Computed values

HSE06-D3(BJ)//r²SCAN+rVV10 run on Si(111) with a single hydrogen atom chemisorbed on each first-layer silicon atom, etch step (*Si)2Si(OH)2 + H2O(g) → (*Si)Si(OH)3 + *SiH (H2O breaking the Si-Si back bond; once the site has reacted with 1 H2O), 1.15 nm² supercell (remark: not checked against measurements) finished: adsorption energy before reaction (negative if bound) = -0.45 eV, reaction energy (from the separated reactants to the product) = -0.57 eV, reaction energy (from the separated reactants to the product, at the best site found) = -0.63 eV
ωB97M-V//r²SCAN+rVV10 run on α-AlF3(01-12) with one added AlF3 unit, ligand transfer F* + GaCl3 → Cl* + GaFCl2, which hands Cl to the added Al atom (originally bonded to 5 F), 1.92 nm² cell (remark: not checked against measurements) finished: adsorption energy before reaction (negative if bound) = -1.94 eV, reaction energy (from the separated reactants to the separated products) = 0.65 eV, reaction energy (from the separated reactants to the adsorbed products, before desorption) = -0.92 eV, desorption energy of the gaseous product = 1.57 eV
ωB97M-V//r²SCAN+rVV10 run on unpassivated GaN(10-10) surface, reaction HfCl4 → HfCl3* + Cl* (dissociative adsorption), surface cell area 0.99 nm² (remark: not checked against measurements) finished: adsorption energy before reaction (negative if bound) = -4.16 eV, reaction energy (from the separated reactants to the product) = -3.87 eV
RPBE//r²SCAN+rVV10 run on clean Si(001)-2x1, one As in the nearest non-bonded like site of the top layer, reaction AsH3(g) → AsH2* + H* (dissociative adsorption) at the two atoms of one dimer (bare Si and bare Si), surface cell area 2.36 nm² (remark: not checked against measurements; the adsorbed state is at another site) finished: adsorption energy before reaction (negative if bound) = -0.45 eV
HSE06-D3(BJ)//r²SCAN+rVV10 run on SnO2(110) (rutile, P4_2/mnm, clean surface), etch step Cl2(g) → Cl (on 1 O) + Cl (on 1 Sn) (Cl2 breaking its Cl-Cl bond), 1.29 nm² supercell (remark: not checked against measurements; sensitive to the slab's thickness) finished: adsorption energy before reaction (negative if bound) = -0.71 eV, reaction energy (from the separated reactants to the product) = -1.44 eV
HSE06-D3(BJ)//r²SCAN+rVV10 run on low-cristobalite SiO2(101) with 4.9 single silanol groups per square nanometre, reaction O-Sn(NMe2)3* + H → O-Sn(NMe2)2(NMeCH2)* + H2 (hydrogen abstraction by a radical; following O-H* + Sn(NMe2)4 → O-Sn(NMe2)3* + HNMe2; the grafted Sn is bonded to one O of the surface), surface cell area 1.63 nm² (remark: not checked against measurements) finished: adsorption energy before reaction (negative if bound) = 0.05 eV, reaction energy (from the separated reactants to the separated products) = -0.49 eV, reaction energy (from the separated reactants to the adsorbed products, before desorption) = -0.54 eV, desorption energy of the gaseous product = 0.05 eV
rev-vdW-DF2//r²SCAN+rVV10 run on fluorinated α-Al2O3(1-102), with 8.2 terminal F and 8.2 bridging F per nm², etch step *AlF3 + HF(g) → *AlF3-F + H (on 1 O) (HF splitting its H-F bond), 1.22 nm² supercell (remark: not checked against measurements; the surface is metastable, as it has a lower form) finished: adsorption energy before reaction (negative if bound) = -1.32 eV
r²SCAN+rVV10 run on hydroxylated bixbyite In2O3(111) with 3.4 bridging OH/nm², reaction O-Sn(NMe2)3* + H2O → O-Sn(NMe2)2(OH)* + HNMe2 (co-reactant's ligand exchange; following O-H* + Sn(NMe2)4 → O-Sn(NMe2)3* + HNMe2; the grafted Sn is bonded to one O of the surface), surface cell area 1.78 nm² (remark: not checked against measurements) finished: adsorption energy before reaction (negative if bound) = -0.77 eV, reaction energy (from the separated reactants to the separated products) = -0.33 eV, reaction energy (from the separated reactants to the adsorbed products, before desorption) = -1.68 eV, desorption energy of the gaseous product = 1.35 eV